Computed values

According to CHGNet 0.3.0 (machine-learned potential), L12 Pt3Zn in Pm-3m has a shear modulus (VRH average) of 28.74 GPa, a VRH Young's modulus of 82.43 GPa, an elastic stiffness c11 of 236.9 GPa, an elastic stiffness c12 of 194.5 GPa, an elastic stiffness c44 of 35.19 GPa and a ν_VRH of 0.434.
According to PET-OMAD-S (machine-learned potential), NbWMo2 in Pm (-2% (001) biaxial strain) has a V/N of 15.6 Å³ per atom.